Calculated properties

Crystal  Symmetry  System  Theory  Remark  Result
Zr5NbN6  P-3m1, No. 164  constrained to the Ti5NbN6 lattice  GGA-PBE  -  density of states within about 0.4 eV of the Fermi energy 0.285 states/eV per atom
TaTi2SnSe8  P2/m, No. 10  -  r²SCAN  doubtful  density of states within about 0.4 eV of the Fermi energy 0.295 states/eV per atom
Ta3WS8  Imm2, No. 44  under biaxial strain of +2.4% in the (010) plane  DFT-LDA  doubtful  density of states within about 0.4 eV of the Fermi energy 0.521 states/eV per atom
ZrPd4Te5Se5  P3m1  -  r²SCAN+rVV10  -  density of states within about 0.4 eV of the Fermi energy 0.399 states/eV per atom
NaLiMg2Pd2H6  P-3m1, No. 164  -  GGA-PBEsol  -  density of states within about 0.4 eV of the Fermi energy 0.133 states/eV per atom
Ta6HfC7  Immm  -  DFT-LDA  -  density of states within about 0.4 eV of the Fermi energy 0.302 states/eV per atom
NbTa2MoS8  P-6m2  -  PBE+D3(BJ)  doubtful  density of states within about 0.4 eV of the Fermi energy 0.491 states/eV per atom
Ti2Nb3CrN6  P3m1, No. 156  +1% [11-20] uniaxial strain  WC  -  density of states within about 0.4 eV of the Fermi energy 0.420 states/eV per atom; spin polarization around the Fermi energy -1.84 %; max. atomic spin moment ms 2.180 μB
WMoAl10  P312  -2% biaxial strain in the (0001) plane  GGA-PBEsol  -  density of states within about 0.4 eV of the Fermi energy 0.189 states/eV per atom; E(ε) − E(0) 11.91 meV/atom; average in-plane normal stress (+ tensile, − compressive) -6.478 GPa
NbSiCSn  P3m1, No. 156  -  rev-vdW-DF2  -  density of states within about 0.4 eV of the Fermi energy 0.727 states/eV per atom
Zr4Fe6AlSb  P-3m1, No. 164  AFM stacking of FM (0001) layers  LAK  -  density of states within about 0.4 eV of the Fermi energy 0.646 states/eV per atom; max. atomic spin moment ms 2.529 μB
NbSn4S8Se2  P3m1  -  r²SCAN  -  density of states within about 0.4 eV of the Fermi energy 0.162 states/eV per atom